Calculated properties

| crystal | symmetry | theory | result |
|---|---|---|---|
| Zr2ON2 | P1, #1 | r²SCAN + SOC | energy separation of the spin-split valence bands 17 meV; spin splitting Δ_CB 0.00 meV |
| LiSr3Be3B3O9F4 | R3m, #160 | r²SCAN + SOC | energy separation of the spin-split valence bands 0.00 meV; spin splitting Δ_CB 0.00 meV |
| C16H8F6O2 | P2_1/c, #14 | r²SCAN + SOC | energy separation of the spin-split valence bands 0.00 meV; k-linear spin-splitting coefficient of the valence band 0.00 eV Å; spin splitting Δ_CB 0.00 meV; conduction-band spin-splitting constant α 0.00 eV Å |
| Ca3TeO4Br2 | Amm2 | r²SCAN + SOC | energy separation of the spin-split valence bands 17 meV; spin splitting Δ_CB 4 meV; conduction-band spin-splitting constant α 0.16 eV Å |
| C24H26Cd2N4O10 | P-1, #2 | r²SCAN + SOC | energy separation of the spin-split valence bands 0.00 meV; k-linear spin-splitting coefficient of the valence band 0.00 eV Å; spin splitting Δ_CB 0.00 meV; conduction-band spin-splitting constant α 0.00 eV Å |
| GaSe | P-6m2 | r²SCAN + SOC | energy separation of the spin-split valence bands 0.00 meV; spin splitting Δ_CB 0.00 meV |
| calcium hafnate | P4/mbm, #127 | r²SCAN + SOC | energy separation of the spin-split valence bands 0.00 meV; k-linear spin-splitting coefficient of the valence band 0.00 eV Å; spin splitting Δ_CB 0.00 meV; conduction-band spin-splitting constant α 0.00 eV Å |
| C15H11ClN4 | P-1 | r²SCAN + SOC | energy separation of the spin-split valence bands 0.00 meV; k-linear spin-splitting coefficient of the valence band 0.00 eV Å; spin splitting Δ_CB 0.00 meV; conduction-band spin-splitting constant α 0.00 eV Å |